{"formula": "Al5 Be2 Ga1 N10 Si2 (10-2) surface", "sg": "No. 4", "xc": "r2SCAN", "surface energy per unit area [J/m2]": 2.01}
{"formula": "O5 Ru1 V1", "sg": "No. 57", "xc": "r2SCAN+rVV10", "magnetic moment [Bohr magnetons per atom]": 0.00}
{"formula": "Er6 Mn5 O18", "sg": "No. 14", "xc": "r2SCAN+U", "calculated density [g/cm³]": 8.19, "energy relative to competing phases [meV per atom]": 34}
{"formula": "Bi1 Nb1 O4", "sg": "No. 20", "xc": "r2SCAN", "K0 [GPa]": 26}
{"formula": "Li1 N2 P1", "sg": "No. 92", "xc": "derived from r2SCAN and from AFQMC on cohesion (with the RPA's size correction)", "AFQMC cohesive energy density [eV/Å³]": 0.493}
{"formula": "LiCa4Ni3N4", "sg": "Pccm", "xc": "PBEsol", "calculated density [g/cm³]": 3.81, "energy relative to competing phases [meV per atom]": 31, "electronic DOS g(EF) [per eV per atom]": 0.48}
{"formula": "Cu8 Mn4 Ni3 Pd1", "sg": "No. 123", "xc": "r2SCAN", "calculated density [g/cm³]": 8.65, "energy relative to competing phases [meV per atom]": 70, "cohesive energy [eV per atom]": 3.99, "electronic DOS g(EF) [per eV per atom]": 0.26}
{"formula": "Cs2 F6 Rb1 Sc1", "sg": "No. 225", "xc": "r2SCAN", "magnetic moment [Bohr magnetons per atom]": 0.00}